Formula	Symmetry	System	Functional	Remark	Result
gas-phase reaction C6H5NH2 + SiF(OSiH3)3 → HF + Si(OSiH3)3(NHC6H5)	-	second reactant: a molecular model of a fluoride; surface modeled: silica	PW6B95-D3(BJ)//ωB97X-D3(BJ)	not checked against measurements	activation enthalpy at 298 K (from separated reactants, singlet path) 90.2 kJ/mol
amorphous In-Zn-O with In:Zn = 1:2	-	H on metal at interstitial H (charge -1)	LAK on r2SCAN geometries	such values missed their lab check, which had only other elements; a learned potential made the glass; some sites may ionize in a larger cell; some sites aren't minima in HSE06; some sites include a lasting rearrangement of the glass; most sites probably have a lower form	size of the quadrupole coupling C_Q of ²H (mean over 8 sites) 0.058 MHz; size of the quadrupole coupling C_Q of ²H (lowest of 8 sites) 0.032 MHz; size of the quadrupole coupling C_Q of ²H (highest of 8 sites) 0.082 MHz; scatter (1σ) of the size of the quadrupole coupling C_Q of ²H (over 8 sites) 0.015 MHz
Mo3Si (trimolybdenum silicide)	No. 223	0.2 at.% excess Si	RPBE + transition-state theory with r2SCAN vibrations	the same calculation in r2SCAN missed its lab check on diffusion in compounds; a lower path may exist	Arrhenius activation energy at 300 °C of the net-transport (not tracer) diffusivity of whole formula units 2.74 eV; log10 of the net-transport (not tracer) diffusivity of whole formula units in cm²/s at 100 °C -41.4; log10 of the net-transport (not tracer) diffusivity of whole formula units in cm²/s at 300 °C -28.4; log10 of the net-transport (not tracer) diffusivity of whole formula units in cm²/s at 400 °C -24.9
β-Si3N4(0001) slab capped with 6.0 NH2/nm² and 6.0 NH/nm²	-	etch step (*N)2(*NH)Ge(NH2) + HF(g) → (*N)2(*NH)GeF + NH3(g) (HF replacing NH2; Ge in place of the reacting Si atom), 1.50 nm² cell	r2SCAN+rVV10	the saddle covers only a later part of the step	Ge-F distance at the transition state (a bond that the reaction forms) 1.83 Å; N-H distance at the transition state (a bond that the reaction forms) 1.02 Å; F-H distance at the transition state (a bond that the reaction breaks) 2.44 Å; Ge-N distance at the transition state (a bond that the reaction breaks) 2.54 Å; lower bound on the transition state's imaginary frequency 231 cm-1
HCl adsorbed on AlN(0001) with OH on 3/4 of the top Al atoms and H2O on the remaining 1/4	-	coverage 1.00 per nm², reacted: split into Cl (unbound) and H (on O), 1 Cl-H bond opened	ωB97M-V//r2SCAN+rVV10	not checked against measurements; the slab has an unscreened polarization field; the surface is metastable, as it has a lower form; other products may be lower	reactive adsorption energy from the gas (negative if exothermic) -0.77 eV
single W adatom on a free monolayer of MoS2, with one top S in 16 missing	-	unreacted with the surface	PBEsol	the same calculation in r2SCAN+rVV10 missed its lab check	binding energy against the free atom (positive if bound) 5.47 eV
a-InGaZnO4 (cooling rate 270 K/ps)	-	O atom (bonded to 3 In and 1 Zn; to 3 In and 2 Zn without the defect; 3.80 Å from the defect) at interstitial H (charge -1; as H on metal; nearest metals Ga at 1.8 Å, Zn at 1.8 Å, Zn at 2.0 Å, Ga at 2.7 Å and In at 3.5 Å)	r2SCAN	not checked against measurements; a learned potential made the glass; usually not the lowest form at this charge; without the cell's charged background, about 0.2 eV higher per unit of positive charge; with the core hole its sign may differ	initial-state O 1s binding-energy shift (relative to its element's mean in the defect-free film) -0.25 eV; initial-state O 1s binding-energy shift (relative to the same atom without the defect) 0.02 eV
bond scission of adsorbed CCHCH2CCCH2CH2CO that gives CCHCHCCCH2CH2CO* and H* on iridium (211)	-	-	r2SCAN+rVV10//rev-vdW-DF2	not checked against measurements	reaction energy (each species adsorbed separately) -0.58 eV